DFT results

When Ga6NP4As (P3m1) is calculated with r2SCAN meta-GGA, the mass density is 4.563 g cm⁻³, the mean NN distance is 2.267 Å, the cell parameter a is 3.777 Å, the c is 18.60 Å and the Ga-site bond distance averaged over the first neighbor shell is 2.316 Å. We ran r2SCAN meta-GGA on Al2PtTa6 (P-62m, no. 189) and found that its mass density is 14.06 g cm⁻³, its mean NN distance is 2.685 Å, its cell parameter a is 7.289 Å, its c is 3.426 Å and its Ta-site bond distance averaged over the first neighbor shell is 3.003 Å. When Au5Ag3Zr4 (I4mm, no. 107) is calculated with r2SCAN meta-GGA, the mass density is 12.07 g cm⁻³, the mean NN distance is 2.869 Å, the cell parameter a is 4.969 Å, the c is 18.65 Å and the avg. NN distance at the Zr site (12 neighbors) is 3.124 Å. We ran r2SCAN meta-GGA on Pb2Au8Sb (C2/m, no. 12) and found that its mass density is 15.00 g cm⁻³, its mean NN distance is 2.833 Å, its cell parameter a is 7.821 Å, its unit-cell parameter b is 13.50 Å, its c is 5.842 Å and its β angle of the conventional unit cell is 130.7 deg.